formula	space group	method	result
Mg2(PO4)Cl	Pna2_1	r²SCAN	Bader partial charge averaged over Mg sites 1.78 e; Bader partial charge averaged over P sites 3.88 e; Bader partial charge averaged over O sites -1.64 e; Bader partial charge averaged over Cl sites -0.87 e
Tb5Ru19P12	P-62m	r²SCAN	Bader partial charge averaged over Tb sites 1.66 e; Bader partial charge averaged over Ru sites -0.17 e; Bader partial charge averaged over P sites -0.41 e
C10H18CdN4O8	C2/m	r2SCAN+rVV10	Bader partial charge averaged over N sites -0.85 e; Bader partial charge averaged over H sites 0.37 e; Bader partial charge averaged over Cd sites 1.37 e; Bader partial charge averaged over C sites 0.54 e; Bader partial charge averaged over O sites -1.27 e
Cu2Ti3W(PO4)6	P1	r2SCAN+U	Bader partial charge averaged over Cu sites 0.79 e; Bader partial charge averaged over Ti sites 2.51 e; Bader partial charge averaged over W sites 2.69 e; Bader partial charge averaged over P sites 3.91 e; Bader partial charge averaged over O sites -1.47 e
Ca3Bi2F	Pnma	r2SCAN+rVV10	Bader partial charge averaged over Ca sites 1.44 e; Bader partial charge averaged over Bi sites -1.71 e; Bader partial charge averaged over F sites -0.91 e
BaNiSn2	R-3m	r²SCAN	Bader partial charge averaged over Ba sites 1.19 e; Bader partial charge averaged over Ni sites -0.51 e; Bader partial charge averaged over Sn sites -0.34 e
Li3NiOF3	P4/mmm	r2SCAN+U	Bader partial charge averaged over Li sites 0.91 e; Bader partial charge averaged over Ni sites 1.32 e; Bader partial charge averaged over O sites -1.37 e; Bader partial charge averaged over F sites -0.89 e
YCu6In6	Immm	r²SCAN	Bader partial charge averaged over Y sites 1.55 e; Bader partial charge averaged over Cu sites -0.26 e; Bader partial charge averaged over In sites 0.00 e
YTaSn	P4/nmm	r²SCAN	Bader partial charge averaged over Y sites 1.53 e; Bader partial charge averaged over Ta sites 0.24 e; Bader partial charge averaged over Sn sites -1.77 e
C10H7Br3N2O	P-1	r2SCAN+rVV10	Bader partial charge averaged over C sites 0.19 e; Bader partial charge averaged over H sites 0.12 e; Bader partial charge averaged over O sites -0.55 e; Bader partial charge averaged over N sites -0.93 e; Bader partial charge averaged over Br sites -0.11 e
Cu3(PO4)2	P21/c	r2SCAN+U	Bader partial charge averaged over Cu sites 1.32 e; Bader partial charge averaged over P sites 3.87 e; Bader partial charge averaged over O sites -1.46 e
VAlB4	Immm	r²SCAN	Bader partial charge averaged over V sites 1.28 e; Bader partial charge averaged over Al sites 2.41 e; Bader partial charge averaged over B sites -0.92 e
Hf5Ge3	P6_3/mcm	r²SCAN	Bader partial charge averaged over Hf sites 1.13 e; Bader partial charge averaged over Ge sites -1.88 e
RbSb2F7	P2_1/c	r2SCAN+rVV10	Bader partial charge averaged over Rb sites 0.93 e; Bader partial charge averaged over Sb sites 2.24 e; Bader partial charge averaged over F sites -0.77 e
Na5LuMo4O16	I41/a	r²SCAN	Bader partial charge averaged over Na sites 0.90 e; Bader partial charge averaged over Lu sites 2.31 e; Bader partial charge averaged over Mo sites 2.74 e; Bader partial charge averaged over O sites -1.11 e
U2SbO2	I4/mmm	r²SCAN	Bader partial charge averaged over U sites 2.02 e; Bader partial charge averaged over Sb sites -1.39 e; Bader partial charge averaged over O sites -1.33 e